Computed values

CaHf11Al4N4 [#8] by HSE06 → electronic DOS in a window of about ±0.4 eV centered on the Fermi energy 0.376 states/eV per atom
Zr10AlSnSb4 [I422] by PBEsol → electronic DOS in a window of about ±0.4 eV centered on the Fermi energy 0.742 states/eV per atom, modulus of rigidity (Hill average) 57.31 GPa, VRH-averaged elastic modulus E 148.5 GPa, C11 232.1 GPa, C12 95.43 GPa, C13 61.78 GPa
L12 TiPd3 [#221] by HSE06 → electronic DOS in a window of about ±0.4 eV centered on the Fermi energy 0.540 states/eV per atom
NiCu4 [#139], neutral vacancy on the Ni sublattice (V_Ni), calculated in a cell of 25 atoms by r2SCAN → electronic DOS in a window of about ±0.4 eV centered on the Fermi energy 0.487 states/eV per atom, spin polarization near the Fermi level -18.00 %, largest on-site spin moment 0.265 Bohr magnetons
Hf3ZrC2N2 [#12], neutral vacancy on the Hf sublattice (V_Hf) (next to 3 C and 3 N), calculated in a cell of 32 atoms by MGGAC → electronic DOS in a window of about ±0.4 eV centered on the Fermi energy 0.166 states/eV per atom
Sr2Cu3Ga4Ge [#115], substitutional Si on the Ga site (Si_Ga) (site 1 of 3), x_Si = 12.5% by PBEsol → electronic DOS in a window of about ±0.4 eV centered on the Fermi energy 0.391 states/eV per atom
Cu8Sn3 [#12] by LDA → electronic DOS in a window of about ±0.4 eV centered on the Fermi energy 0.300 states/eV per atom
CaMg4Ag2 [#136], neutral interstitial N atom (N_i), calculated in a cell of 28 atoms by optPBE-vdW → electronic DOS in a window of about ±0.4 eV centered on the Fermi energy 0.413 states/eV per atom
SrCa2LaRu [#123], neutral La-on-Ru antisite defect (La_Ru), calculated in a cell of 30 atoms by r2SCAN+SOC → electronic DOS in a window of about ±0.4 eV centered on the Fermi energy 0.832 states/eV per atom
Ti2NbCo6Al3 [#25] by PBEsol → electronic DOS in a window of about ±0.4 eV centered on the Fermi energy 0.757 states/eV per atom
Ta2NbMo2S10 [#1], substitutional Sb on the S site (Sb_S) (site 5 of 10), sublattice concentration 1/20 by r2SCAN+D3(BJ) → electronic DOS in a window of about ±0.4 eV centered on the Fermi energy 0.391 states/eV per atom
ZrInSeS [#160], substitutional W on the Zr site (W_Zr), sublattice concentration 1/7 by rev-vdW-DF2 (remark: doubtful: the cells may differ in a second way, such as a distortion that only some of them made, so their differences needn't come from the stated change) → electronic DOS in a window of about ±0.4 eV centered on the Fermi energy 0.399 states/eV per atom